Computed values

Crystal & Symmetry & System & Method & Result \\
\hline
In4GeS3 & I4/mmm & (100) surface, ending in In4GeS3 over In4GeS3 & r2SCAN & displacement of surface germanium atoms away from the middle of the slab 0.16 Å; displacement of surface sulfur atoms away from the middle of the slab 0.05 Å \\
NiAs-type NiBi & P63/mmc & (10-10) surface, ending in Bi over 2 Ni & r2SCAN & displacement of surface bismuth atoms away from the middle of the slab -0.11 Å \\
Pt$_{4}$Zn$_{3}$Al(114) surface & I4/mmm, no. 139 & Pt$_{4}$Zn$_{3}$Al termination above Pt$_{4}$Zn$_{3}$Al & r2SCAN & displacement of surface platinum atoms away from the middle of the slab -0.11 Å; displacement of surface zinc atoms away from the middle of the slab 0.14 Å; displacement of surface aluminum atoms away from the middle of the slab 0.00 Å \\
Sc$_{5}$Se$_{6}$(001) surface & C2/m, no. 12 & a half layer of Sc termination above 3 Se & r2SCAN & displacement of surface scandium atoms away from the middle of the slab -0.59 Å \\
MnCo$_{2}$Al$_{4}$(10$\bar{1}$1) surface & R$\bar{3}$m, no. 166 & Al termination above Co, Al and Mn & r2SCAN & displacement of surface aluminum atoms away from the middle of the slab -0.04 Å \\
UReC2 & Pnma & (100) surface, ending in URe over C & r2SCAN & displacement of surface uranium atoms away from the middle of the slab -0.04 Å; displacement of surface rhenium atoms away from the middle of the slab -0.33 Å \\
NaY$_{3}$SiS$_{7}$(11$\bar{2}$0) surface & P6$_{3}$, no. 173 & a half layer of Na$_{2}$Si$_{2}$S$_{2}$ termination above 2 S & r2SCAN & displacement of surface silicon atoms away from the middle of the slab -1.05 Å; displacement of surface sulfur atoms away from the middle of the slab -0.15 Å; displacement of surface sodium atoms away from the middle of the slab 0.35 Å \\
MnCoAl$_{2}$(110) surface & P4/mmm, no. 123 & a half layer of MnCo termination above 2 Al & r2SCAN & displacement of surface manganese atoms away from the middle of the slab 0.28 Å; displacement of surface cobalt atoms away from the middle of the slab -0.33 Å \\
BaSr$_{3}$Ti$_{4}$O$_{12}$(101) surface & P4/mmm, no. 123 & a half layer of BaO termination above TiO$_{2}$ & r2SCAN & displacement of surface oxygen atoms away from the middle of the slab -0.20 Å; displacement of surface barium atoms away from the middle of the slab -0.02 Å \\
Y$_{4}$InS$_{2}$(130) surface & Cmcm, no. 63 & In termination above Y & r2SCAN+rVV10 & displacement of surface indium atoms away from the middle of the slab 0.01 Å \\
Sc3NiSi3 & C2/m & (010) surface, ending in Sc3NiSi3 over Sc3NiSi3 & r2SCAN & displacement of surface scandium atoms away from the middle of the slab -0.05 Å; displacement of surface nickel atoms away from the middle of the slab -0.21 Å \\
LiGdCl$_{4}$(112) surface & I4$_{1}$/a, no. 88 & a half layer of Cl termination above Cl, a half layer of Cl and Cl & r2SCAN & displacement of surface chlorine atoms away from the middle of the slab -0.74 Å \\
Y$_{8}$CuAl$_{3}$(10$\bar{1}$0) surface & P6$_{3}$mc, no. 186 & a half layer of Y termination above Y & r2SCAN & displacement of surface yttrium atoms away from the middle of the slab -0.36 Å \\
cesium hexachloroiridate (331) surface & Fm-3m, no. 225 & top layer 2 Cl, then CsCl & r2SCAN+rVV10 & displacement of surface chlorine atoms away from the middle of the slab -0.03 Å \\
chalcopyrite ZnGeAs2 & I-42d & (001) surface, ending in half a plane of As over ZnGe & r2SCAN & displacement of surface arsenic atoms away from the middle of the slab 0.10 Å \\
Sr2Pt3AuGa4 & P-4m2 & (112) surface, ending in PtGa over Sr2PtAuGa2 & r2SCAN & displacement of surface gallium atoms away from the middle of the slab -0.15 Å; displacement of surface platinum atoms away from the middle of the slab -0.49 Å \\